Simulation summary

r²SCAN predicts that a neutral Ti interstitial in Sc14HfTi in Amm2 (32-atom cell) has a density of states within about 0.4 eV of the Fermi level of 1.396 states/eV per atom.

r2SCAN+rVV10 predicts that Al-site Au (Au_{Al}) in cubic double perovskite strontium aluminum niobate (1 in 4) has a substitution energy of 10.91 eV.

GGA-PBEsol gives a neutral N vacancy (V_{N}) (next to 1 Cr and 5 Nb) in Nb2CrRuN2 in P4mm (24-atom cell, from the pure elements) a defect formation energy of 2.56 eV.

BEEF-vdW predicts that the Pt4Ag(10-11) surface in R-3m (9.5 Å film) has a work function of 5.50 eV.